Simulation summary

GaN, B–Ca defect pair (B(Ga)–Ca(Ga)), most favourable atomic arrangement for each defect charge
functional: hybrid DFT (HSE06)
remark: not checked against measurements
P_min (q = -1, EF at VBM), lowest principal value of the elastic dipole tensor Pij (P > 0 for expansion): -3.0 eV
elastic dipole P_mid (intermediate eigenvalue, positive for outward expansion of the crystal), charge -1, EF = VBM: -1.9 eV
maximum eigenvalue of the elastic dipole tensor Pij for q = -1 and EF = E_VBM (positive = expansive): 13.0 eV

HfC in No. 225, boron trapped by the hafnium vacancy
functional: RPBE on rescaled r2SCAN geometries
remark: not checked against measurements; the lone vacancy reconstructs, with host C displaced off the lattice sites
log10 of the vacancy-to-host-atom ratio at which half of the boron is trapped at 100 °C: -62.1
log10 of the vacancy-to-host-atom ratio at which half of the boron is trapped at 400 °C: -34.3
log10 of the vacancy-to-host-atom ratio at which half of the boron is trapped at 800 °C: -21.5